Calculated properties

When tetragonal Rb2SBr4 (space group No. 139) is calculated with r2SCAN+SOC (remark: doubtful), the orientationally averaged effective hole mass (harmonic average) is 6.992 m_e. When Cs2SeI4 (space group I4/mmm) is calculated with DFT (LDA), the orientationally averaged effective hole mass (harmonic average) is 3.159 m_e. We ran vdW-DF-cx on cubic ScPdAs (space group No. 216) and found that its orientationally averaged effective hole mass (harmonic average) is 0.193 m_e, its VRH shear modulus G is 39.18 GPa, its E_Hill is 105.1 GPa, its elastic stiffness c11 is 141.7 GPa and its elastic stiffness c12 is 94.69 GPa. We ran SCAN+rVV10 on rhombohedral ZnIn2SnO6 (space group No. 148) and found that its orientationally averaged effective hole mass (harmonic average) is 1.521 m_e. We ran mBJ on trigonal MgCd2Zn3Se6 (space group No. 156) and found that its orientationally averaged effective hole mass (harmonic average) is 0.593 m_e. When orthorhombic Zn2AsN3 (space group No. 36) is calculated with DFT-PBEsol, the orientationally averaged effective hole mass (harmonic average) is 0.916 m_e, the VRH shear modulus G is 84.52 GPa, the E_Hill is 216.8 GPa, the ν_VRH is 0.282 and the longitudinal wave speed cL in a polycrystal is 6.817 km s⁻¹. We ran r2SCAN+D3(BJ) on tetragonal BiGaO2S (space group No. 99) and found that its orientationally averaged effective hole mass (harmonic average) is 0.703 m_e. When PbCd3Zn2Se6 (space group Cm) is calculated with hybrid DFT (HSE06) (remark: doubtful), the orientationally averaged effective hole mass (harmonic average) is 1.147 m_e. We ran r2SCAN+D3(BJ) on monoclinic BiAsTe3 (space group No. 8) and found that its orientationally averaged effective hole mass (harmonic average) is 0.270 m_e. We ran DFT-PBEsol on trigonal Rb2PbCl6 (space group No. 164) (remark: doubtful) and found that its orientationally averaged effective hole mass (harmonic average) is 1.609 m_e. We ran DFT-PBEsol on monoclinic Pb4Se2STe (space group No. 8) (remark: doubtful) and found that its orientationally averaged effective hole mass (harmonic average) is 0.107 m_e. We ran LAK on tetragonal Na2Mg2SbP (space group No. 129) (2 + 2 superlattice) and found that its orientationally averaged effective hole mass (harmonic average) is 0.466 m_e. When Mg3Hf2ZrO9 (space group Cmmm) is calculated with DFT-PBEsol (remark: doubtful), the orientationally averaged effective hole mass (harmonic average) is 0.638 m_e. We ran r2SCAN+rVV10 on monoclinic PtMnS4 (space group No. 10) (remark: not the ground state; doubtful: the gap is so narrow that the bands may be inverted) and found that its orientationally averaged effective hole mass (harmonic average) is 1.006 m_e. We ran DFT (LDA) on NaLaRuH6 (space group F-43m) and found that its orientationally averaged effective hole mass (harmonic average) is 2.855 m_e. We ran r2SCAN+D3(BJ) on monoclinic YInBr6 (space group No. 5) and found that its orientationally averaged effective hole mass (harmonic average) is 1.538 m_e, its maximum zone-centre vibrational frequency of the computational cell is 214.4 cm^-1 and its ΔH_mix relative to InBr3 (C2/m) and YBr3 (C2/m) is 12.41 meV atom⁻¹. We ran r2SCAN+D3(BJ) on monoclinic La2In2Se5S (space group No. 8) and found that its orientationally averaged effective hole mass (harmonic average) is 0.687 m_e, its VRH shear modulus G is 14.23 GPa, its E_Hill is 37.51 GPa and its ν_VRH is 0.318. When monoclinic Hf3SnS8 (space group No. 3) is calculated with DFT (r2SCAN), the orientationally averaged effective hole mass (harmonic average) is 0.406 m_e. We ran GLLB-SC on tetragonal BeZn2CdTe4 (space group No. 111) and found that its orientationally averaged effective hole mass (harmonic average) is 0.274 m_e. We ran rev-vdW-DF2 on Cd5ZnSe3STe2 (space group Cm) (remark: doubtful: the gap is so narrow that the bands may be inverted) and found that its orientationally averaged effective hole mass (harmonic average) is 0.121 m_e. We ran vdW-DF3-opt2 on rhombohedral CaAl2S4 (space group No. 166) and found that its orientationally averaged effective hole mass (harmonic average) is 0.792 m_e, its VRH shear modulus G is 20.56 GPa, its E_Hill is 52.82 GPa, its elastic stiffness c11 is 92.33 GPa and its elastic stiffness c12 is 37.40 GPa. We ran r2SCAN+D4 on monoclinic CuAgSiSe3 (space group No. 4) and found that its orientationally averaged effective hole mass (harmonic average) is 0.807 m_e and its ΔH_mix relative to Cu2SiSe3 (Cmc21) and Ag2SiSe3 (Cmc21) is 3.024 meV atom⁻¹. When monoclinic Na3CuAgAuC6 (space group No. 8) is calculated with optB88-vdW, the orientationally averaged effective hole mass (harmonic average) is 1.211 m_e and the ΔH_mix relative to Na3Ag2AuC6 (C2/m) and Na3Cu2AuC6 (C2/m) is 0.694 meV atom⁻¹. We ran DFT (LDA) on tetragonal ZnCN2 (space group No. 119) and found that its orientationally averaged effective hole mass (harmonic average) is 0.801 m_e, its VRH shear modulus G is 18.99 GPa, its E_Hill is 53.57 GPa, its elastic stiffness c11 is 137.1 GPa and its elastic stiffness c12 is 26.48 GPa.